{"formula": "third transition state of HF attack on the silicon nitride model cluster Si(NHSiH₃)₂F-NHSiH₃ in aqueous solution (Si–N cleavage pathway)", "case": "3 further explicit waters, etchant at 1 mol/L, associative path; at this point: Si-N breaks", "xc": "B3LYP-D4/C-PCM", "Si-N distance (bond to the leaving group) [Å]": 3.044, "magnitude of the imaginary frequency [cm-1]": 32}
{"formula": "the first transition state in the aqueous cleavage of the Si-N bond of Si(NHSiH3)2(NH2)-NH2 (a cluster model of silicon nitride) by F⁻", "case": "3 further explicit waters, etchant at 1 mol/L, associative path; at this point: Si-F forms", "xc": "B3LYP-D4/C-PCM", "Si-N distance (bond to the leaving group) [Å]": 1.733, "magnitude of the imaginary frequency [cm-1]": 125, "Si-F distance (forming bond) [Å]": 2.206, "angle between the forming bond and the bond to the leaving group [degrees]": 82}
{"formula": "second transition state in the aqueous cleavage of the Si-N bond of Si(NHSiH3)2(OH)-NHSiH3 (a cluster model of silicon nitride) by H3PO4 with H3O⁺", "case": "3 further explicit waters, etchant at 1 mol/L, its parts already together, associative path; at this point: H transfer", "xc": "B3LYP-D4/C-PCM", "Si-N distance (bond to the leaving group) [Å]": 2.001, "magnitude of the imaginary frequency [cm-1]": 893}
{"formula": "gas-phase reaction Si(CH3)2(N(CH3)2)2 + Si(OH)(OSiH3)3 → Si(OH)(CH3)2(N(CH3)2) + Si(OSiH3)3(N(CH3)2)", "case": "second reactant: a molecular model of a lone silanol; surface modeled: silica", "xc": "ωB97X-D3(BJ)", "Si-N distance (reacting bond in the first reactant) [Å]": 1.73, "Si-N Mayer bond order (reacting bond in the first reactant)": 1.09, "Hirshfeld charge on the Si in the first reactant [e]": 0.43, "Si-O distance (reacting bond in the second reactant) [Å]": 1.63, "Si-O Mayer bond order (reacting bond in the second reactant)": 1.34, "Hirshfeld charge on the Si at the reaction site in the second reactant [e]": 0.61}
{"formula": "TS for the gas-phase reaction of C₆H₅NH₂ with SiH(NH₂)₃ to give H₂ and Si(NH₂)₃(NHC₆H₅)", "case": "singlet path; second reactant: a molecular model of a hydride on nitride; surface modeled: silicon nitride", "xc": "ωB97X-D3(BJ)", "Si-N distance (forming bond) [Å]": 1.90, "Si-N Mayer bond order (forming bond)": 0.64}
{"formula": "the first intermediate in the aqueous cleavage of the Si-N bond of Si(CH3)2(NH2)-NHSiH3 (a cluster model of SiCN) by acid hydrolysis with H3O⁺", "case": "3 further explicit waters, etchant at 1 mol/L, associative path; at this point: adduct", "xc": "B3LYP-D4/C-PCM", "Si-N distance (bond to the leaving group) [Å]": 1.771, "Si-O distance (new bond) [Å]": 1.782, "angle between the new bond and the bond to the leaving group [degrees]": 91}
{"formula": "the first intermediate in the aqueous cleavage of the Si-N bond of Si(NH2)2F-NH2 (a cluster model of silicon nitride) by HF", "case": "3 further explicit waters, etchant at 1 mol/L, associative path; at this point: adduct", "xc": "B3LYP-D4/C-PCM", "Si-N distance (bond to the leaving group) [Å]": 1.738}
{"formula": "the gas-phase ligand exchange SiHCl3 + Al(N(CH3)2)3 → SiHCl2N(CH3)2 + Al(N(CH3)2)2Cl", "xc": "ωB97X-D3(BJ)", "Si-N distance (new bond in the first product) [Å]": 1.69, "Si-N Mayer bond order (new bond in the first product)": 1.24, "Hirshfeld charge on the Si in the first product [e]": 0.37, "Al-Cl distance (new bond in the second product) [Å]": 2.10, "Al-Cl Mayer bond order (new bond in the second product)": 1.13, "Hirshfeld charge on the Al in the second product [e]": 0.57}
{"formula": "TS2 for Si–N bond cleavage in Si(CH₂SiH₃)(OH)₂-NHSiH₃ (SiCN cluster model) by aqueous OH⁻", "case": "3 further explicit waters, etchant at 1 mol/L, associative path; at this point: Si-N breaks and H transfer", "xc": "B3LYP-D4/C-PCM", "Si-N distance (bond to the leaving group) [Å]": 1.981, "magnitude of the imaginary frequency [cm-1]": 1094}
{"formula": "third transition state in the aqueous cleavage of the Si-N bond of Si(NHSiH3)F2-NHSiH3 (a cluster model of silicon nitride) by HF with H3O⁺", "case": "3 further explicit waters, etchant at 1 mol/L, its parts already together, associative path; at this point: H transfer", "xc": "B3LYP-D4/C-PCM", "Si-N distance (bond to the leaving group) [Å]": 1.836, "magnitude of the imaginary frequency [cm-1]": 928}
{"formula": "intermediate in the aqueous cleavage of the Si-N bond of Si(NHSiH3)(OH)2-NHSiH3 (a cluster model of silicon nitride) by HF2⁻", "case": "3 further explicit waters, etchant at 1 mol/L, associative path; at this point: adduct", "xc": "B3LYP-D4/C-PCM", "Si-N distance (bond to the leaving group) [Å]": 2.044, "Si-F distance (new bond) [Å]": 1.710, "angle between the new bond and the bond to the leaving group [degrees]": 177}
{"formula": "fourth transition state in the aqueous cleavage of the Si-N bond of Si(NH2)2(OH)-N(SiH3)2 (a cluster model of silicon nitride) by HF with H3O⁺", "case": "3 further explicit waters, etchant at 1 mol/L, its parts already together, associative path; at this point: H transfer", "xc": "B3LYP-D4/C-PCM", "Si-N distance (bond to the leaving group) [Å]": 1.809, "magnitude of the imaginary frequency [cm-1]": 377}